{"compound": "copper iron aluminum oxide Cu₃Fe₈AlO₁₆", "space_group": "P4̄m2, tetragonal", "method": "r²SCAN+U", "remark": "the magnetic order is undecided", "magnetic moment [μB/atom]": 0.36}
{"compound": "Cu₂MgSiTe₄", "space_group": "Pmn2₁, orthorhombic", "method": "r²SCAN+rVV10", "magnetic moment [μB/atom]": 0.00}
{"compound": "lithium iron oxide LiFe₂₁O₃₂", "space_group": "C2, monoclinic", "method": "r²SCAN+U", "magnetic moment [μB/atom]": 0.46}
{"compound": "Co2Al2Si", "space_group": "P-4c2", "method": "r2SCAN", "magnetic moment [μB/atom]": 0.00}
{"compound": "manganese bromide (MnBr₂)", "space_group": "P3̄m1, trigonal", "method": "r²SCAN+U+rVV10", "magnetic moment [μB/atom]": 1.30}
{"compound": "manganese arsenide Mn₃As₂", "space_group": "C2/m, monoclinic", "method": "r²SCAN+rVV10", "magnetic moment [μB/atom]": 0.00}
{"compound": "zirconium tin antimonide Zr₂SnSb₃", "space_group": "P4̄m2, tetragonal", "method": "r2SCAN", "magnetic moment [μB/atom]": 0.00}
{"compound": "Ag3BiCl7", "space_group": "Cm", "method": "rev-vdW-DF2", "remark": "the magnetic order is undecided", "magnetic moment [μB/atom]": 0.09}
{"compound": "hafnium niobium hydride Hf₃NbH₈", "space_group": "Pm3̄m, cubic", "method": "r2SCAN", "magnetic moment [μB/atom]": 0.00}
{"compound": "sodium hexafluoroantimonate(V) (NaSbF₆)", "space_group": "Ia3̄, cubic", "method": "r2SCAN", "magnetic moment [μB/atom]": 0.00}
{"compound": "Zr2Nb2C3", "space_group": "C2/m", "method": "r2SCAN", "magnetic moment [μB/atom]": 0.00}
{"compound": "platinum tungsten selenide PtWSe₄", "space_group": "P312, trigonal", "method": "r²SCAN+rVV10", "magnetic moment [μB/atom]": 0.00}
{"compound": "SrMg₃In intermetallic", "space_group": "I4mm, tetragonal", "method": "r2SCAN", "magnetic moment [μB/atom]": 0.00}
{"compound": "MnGeBO₅", "space_group": "Pnnm, orthorhombic", "method": "r²SCAN+U", "magnetic moment [μB/atom]": 0.00}
{"compound": "ZrNb2C2", "space_group": "Immm", "method": "r2SCAN", "magnetic moment [μB/atom]": 0.00}
{"compound": "strontium titanium carbide SrTiC", "space_group": "Cmme, orthorhombic", "method": "r2SCAN", "remark": "the magnetic order is undecided", "magnetic moment [μB/atom]": 0.07}